Calculated properties

Within LDA, a neutral molybdenum-site vacancy (15-fold site) in molybdenum nickel silicide Mo₉NiSi₆ (C2) (32 atoms per supercell, pure elements as reference) (remark: doubtful: it includes the strain energy of another functional's geometry) is found to have a formation energy of 2.3 eV.
Within SevenNet-l3i5+D3(BJ) (machine-learned potential), a neutral aluminum-site vacancy (site 2 of 2) in Al₄TiGeO₁₀ (Amm2) (48 atoms per supercell, pure elements as reference) is found to have a formation energy of 11.4 eV.
A neutral Nb-on-Ti antisite (site 2 of 2) in Ti4TaNb3C8 (C2/m) (48-atom cell, from the pure elements) was studied in r2SCAN+SOC (remark: doubtful: it includes the strain energy of another functional's geometry), where its formation energy equals 0.8 eV.
A neutral Te vacancy (site 2 of 2) in Y6Si2AsTe3 (P-1) (36-atom cell, from the pure elements) was studied in MS0 (remark: doubtful: it includes the strain energy of another functional's geometry), where its formation energy equals 3.9 eV.